Calculated properties

formula, space group, functional, result
La₂PdSn₃, Cm, r2SCAN, single-crystal elastic constant C46 -10.9 GPa
Ni₃OF₅, P1, r²SCAN+U, single-crystal elastic constant C24 -23.9 GPa; single-crystal elastic constant C25 -6.1 GPa; single-crystal elastic constant C26 -20.4 GPa; single-crystal elastic constant C34 0.2 GPa; single-crystal elastic constant C35 -1.4 GPa; single-crystal elastic constant C36 25.2 GPa
C2H16N2Na4O16P4Zn, P-1, r²SCAN+rVV10, single-crystal elastic constant C45 2.1 GPa; single-crystal elastic constant C46 -0.7 GPa; single-crystal elastic constant C56 -0.5 GPa
Sc2Cu3Si, P63/mmc, r2SCAN, single-crystal elastic constant C11 219 GPa; single-crystal elastic constant C12 79.0 GPa; single-crystal elastic constant C13 68.2 GPa; single-crystal elastic constant C33 258 GPa; single-crystal elastic constant C44 74.7 GPa
Ti₁₂SnSb₃, Pmmm, r2SCAN, single-crystal elastic constant C44 54.7 GPa; single-crystal elastic constant C55 54.8 GPa; single-crystal elastic constant C66 53.7 GPa
CrP₂S₇, C2, r²SCAN+rVV10, single-crystal elastic constant C44 6.2 GPa; single-crystal elastic constant C55 2.3 GPa; single-crystal elastic constant C66 13.8 GPa; single-crystal elastic constant C15 1.2 GPa; single-crystal elastic constant C25 0.3 GPa; single-crystal elastic constant C35 -0.3 GPa
K₃Nd(PO₄)₂, P2₁/m, r2SCAN, single-crystal elastic constant C44 11.8 GPa; single-crystal elastic constant C55 31.5 GPa; single-crystal elastic constant C66 24.2 GPa; single-crystal elastic constant C15 2.8 GPa; single-crystal elastic constant C25 4.4 GPa; single-crystal elastic constant C35 2.6 GPa
CuCo₄FeSe₈, F-43m, r2SCAN, single-crystal elastic constant C11 151 GPa; single-crystal elastic constant C12 66.8 GPa; single-crystal elastic constant C44 48.7 GPa
Ruddlesden-Popper Ba₄Zr₃S₁₀, I4/mmm, r²SCAN+rVV10, single-crystal elastic constant C11 146 GPa; single-crystal elastic constant C12 31.5 GPa; single-crystal elastic constant C13 35.8 GPa; single-crystal elastic constant C33 131 GPa; single-crystal elastic constant C44 26.3 GPa; single-crystal elastic constant C66 31.6 GPa
K₃Cu₃Nb₂S₈, C2/c, r²SCAN+rVV10, single-crystal elastic constant C44 6.4 GPa; single-crystal elastic constant C55 6.6 GPa; single-crystal elastic constant C66 12.1 GPa; single-crystal elastic constant C15 -4.9 GPa; single-crystal elastic constant C25 -4.4 GPa; single-crystal elastic constant C35 -3.5 GPa
MnNiCuIn, F-43m, r2SCAN, single-crystal elastic constant C11 149 GPa; single-crystal elastic constant C12 117 GPa; single-crystal elastic constant C44 83.5 GPa
C₁₂H₂₂Co₅O₁₄, P-1, r²SCAN+rVV10, single-crystal elastic constant C11 70.5 GPa; single-crystal elastic constant C12 30.9 GPa; single-crystal elastic constant C13 41.1 GPa; single-crystal elastic constant C22 55.6 GPa; single-crystal elastic constant C23 23.3 GPa; single-crystal elastic constant C33 137 GPa
Sr₃Cu₂, R-3, r2SCAN, single-crystal elastic constant C11 33.1 GPa; single-crystal elastic constant C12 13.7 GPa; single-crystal elastic constant C13 15.4 GPa; single-crystal elastic constant C33 42.9 GPa; single-crystal elastic constant C44 13.2 GPa; single-crystal elastic constant C14 -2.0 GPa
V₁₁Rh, Immm, r2SCAN, single-crystal elastic constant C11 280 GPa; single-crystal elastic constant C12 139 GPa; single-crystal elastic constant C13 205 GPa; single-crystal elastic constant C22 326 GPa; single-crystal elastic constant C23 148 GPa; single-crystal elastic constant C33 265 GPa
ordered Mg₀.₅Cd₀.₅Te₀.₂₅Se₀.₇₅, C2, r²SCAN+rVV10, single-crystal elastic constant C11 69.1 GPa; single-crystal elastic constant C12 43.2 GPa; single-crystal elastic constant C13 34.4 GPa; single-crystal elastic constant C22 59.9 GPa; single-crystal elastic constant C23 42.9 GPa; single-crystal elastic constant C33 68.5 GPa
ordered LiTe₀.₅S₁.₅, P2₁/c, r2SCAN, single-crystal elastic constant C44 19.0 GPa; single-crystal elastic constant C55 18.2 GPa; single-crystal elastic constant C66 19.5 GPa; single-crystal elastic constant C15 0.8 GPa; single-crystal elastic constant C25 0.9 GPa; single-crystal elastic constant C35 3.7 GPa
Sc₃Co₂Ni, P4/mmm, r2SCAN, single-crystal elastic constant C11 198 GPa; single-crystal elastic constant C12 64.3 GPa; single-crystal elastic constant C13 59.2 GPa; single-crystal elastic constant C33 194 GPa; single-crystal elastic constant C44 57.7 GPa; single-crystal elastic constant C66 64.1 GPa
CaZn₂Al, Cmcm, r2SCAN, single-crystal elastic constant C11 119 GPa; single-crystal elastic constant C12 30.9 GPa; single-crystal elastic constant C13 46.4 GPa; single-crystal elastic constant C22 113 GPa; single-crystal elastic constant C23 30.2 GPa; single-crystal elastic constant C33 98.4 GPa
LaSbF₈, P2₁/m, r2SCAN, single-crystal elastic constant C46 -0.4 GPa
Rb₂MoO₄ (rubidium molybdate), C2/m, r2SCAN, single-crystal elastic constant C44 6.6 GPa; single-crystal elastic constant C55 5.4 GPa; single-crystal elastic constant C66 9.5 GPa; single-crystal elastic constant C15 1.0 GPa; single-crystal elastic constant C25 1.9 GPa; single-crystal elastic constant C35 2.5 GPa
CaY2Ag3In3, Amm2, r2SCAN, single-crystal elastic constant C44 36.0 GPa; single-crystal elastic constant C55 49.5 GPa; single-crystal elastic constant C66 47.5 GPa
MnTiF₆ (manganese hexafluorotitanate), R-3, r²SCAN+U, single-crystal elastic constant C11 37.2 GPa; single-crystal elastic constant C12 -17.3 GPa; single-crystal elastic constant C13 14.0 GPa; single-crystal elastic constant C33 60.3 GPa; single-crystal elastic constant C44 34.9 GPa; single-crystal elastic constant C14 -17.6 GPa
Y₂RhIr₄B₄, Fmmm, r2SCAN, single-crystal elastic constant C44 90.5 GPa; single-crystal elastic constant C55 116 GPa; single-crystal elastic constant C66 106 GPa
UB₄O₈, C2/c, r²SCAN+U, single-crystal elastic constant C11 353 GPa; single-crystal elastic constant C12 82.3 GPa; single-crystal elastic constant C13 128 GPa; single-crystal elastic constant C22 342 GPa; single-crystal elastic constant C23 61.5 GPa; single-crystal elastic constant C33 287 GPa
pseudobrookite-type iron dititanate, -, r²SCAN+U, single-crystal elastic constant C44 62.5 GPa; single-crystal elastic constant C55 63.1 GPa; single-crystal elastic constant C66 50.6 GPa
BaSrSi, Pnma, r2SCAN, single-crystal elastic constant C11 35.2 GPa; single-crystal elastic constant C12 15.9 GPa; single-crystal elastic constant C13 14.5 GPa; single-crystal elastic constant C22 44.5 GPa; single-crystal elastic constant C23 14.5 GPa; single-crystal elastic constant C33 45.7 GPa
Zr2Se3, P21/m, r2SCAN, single-crystal elastic constant C44 47.3 GPa; single-crystal elastic constant C55 37.7 GPa; single-crystal elastic constant C66 29.7 GPa; single-crystal elastic constant C15 -1.1 GPa; single-crystal elastic constant C25 9.4 GPa; single-crystal elastic constant C35 19.8 GPa
Tb₃Pd₇P₄, C2/m, r2SCAN, single-crystal elastic constant C11 219 GPa; single-crystal elastic constant C12 107 GPa; single-crystal elastic constant C13 101 GPa; single-crystal elastic constant C22 202 GPa; single-crystal elastic constant C23 120 GPa; single-crystal elastic constant C33 220 GPa
Rb₂Sb₄S₇, P2₁/c, r²SCAN+rVV10, single-crystal elastic constant C44 17.6 GPa; single-crystal elastic constant C55 12.1 GPa; single-crystal elastic constant C66 10.6 GPa; single-crystal elastic constant C15 1.1 GPa; single-crystal elastic constant C25 2.5 GPa; single-crystal elastic constant C35 0.2 GPa
CoNi₂Pt₆, Fmmm, r2SCAN, single-crystal elastic constant C11 349 GPa; single-crystal elastic constant C12 195 GPa; single-crystal elastic constant C13 199 GPa; single-crystal elastic constant C22 314 GPa; single-crystal elastic constant C23 194 GPa; single-crystal elastic constant C33 351 GPa
CaIrPt, Imma, r2SCAN, single-crystal elastic constant C11 274 GPa; single-crystal elastic constant C12 105 GPa; single-crystal elastic constant C13 146 GPa; single-crystal elastic constant C22 269 GPa; single-crystal elastic constant C23 108 GPa; single-crystal elastic constant C33 236 GPa
SrZr3O4F6, Fm-3m, r2SCAN, single-crystal elastic constant C11 253 GPa; single-crystal elastic constant C12 129 GPa; single-crystal elastic constant C44 73.7 GPa